The (100) surface of Au2PdZn6 in C2/m (8.3 Å film) was studied in mBEEF (remark: doubtful), where its density of states within about 0.2 eV of the Fermi level equals 0.346 states/eV per atom.
Within v2-sregTM, the (110) surface of GaPdZr2 in P4/mmm (6.4 Å film) is found to have a density of states within about 0.2 eV of the Fermi level of 0.884 states/eV per atom.
The (110) surface of Fe3MnPdPt in Pmm2 (8.5 Å film) was studied in DFT-HSE06, where its density of states within about 0.2 eV of the Fermi level equals 0.349 states/eV per atom, its spin polarisation near the Fermi level equals -35.06 % and its largest spin moment on one atom equals 4.277 μB.
Within HISS+SOC, NbTa2 in I4/mmm is found to have a density of states within about 0.2 eV of the Fermi level of 1.092 states/eV per atom and a mean Fermi velocity of 5.599 10⁵ m/s.
The (10-10) surface of In3NiRh2Y3 in P-62m (19.3 Å film) was studied in DFT-r2SCAN, where its density of states within about 0.2 eV of the Fermi level equals 0.620 states/eV per atom.
The (010) surface of Ni3Sb2Sn2 in Cm (8.1 Å film) was studied in DFT-HSE06, where its density of states within about 0.2 eV of the Fermi level equals 0.385 states/eV per atom.
The (11-20) surface of NRhTi2 in R-3m (7.3 Å film) was studied in HISS, where its density of states within about 0.2 eV of the Fermi level equals 0.561 states/eV per atom.
The (100) surface of IrRh2Zn in I4/mmm (5.7 Å film) was studied in DFT-PBEsol, where its density of states within about 0.2 eV of the Fermi level equals 1.459 states/eV per atom.
Within DFT-PBEsol, the (11-20) surface of AlCZr2 in R-3m (8.2 Å film) is found to have a density of states within about 0.2 eV of the Fermi level of 0.732 states/eV per atom.
Within DFT-r2SCAN, a two-dimensional (2D) nanosheet of NbS8W3 in Pm (2 layers) is found to have a density of states within about 0.2 eV of the Fermi level of 0.273 states/eV per atom.
CoGe2Nb in P4/nmm was studied in DFT (LDA), where its density of states within about 0.2 eV of the Fermi level equals 0.581 states/eV per atom.
A (100) film of BaGa3Al (about 11 Å thick, with In for the outermost Al) was studied in DFT-PBEsol (remark: doubtful), where its density of states within about 0.2 eV of the Fermi level equals 0.494 states/eV per atom.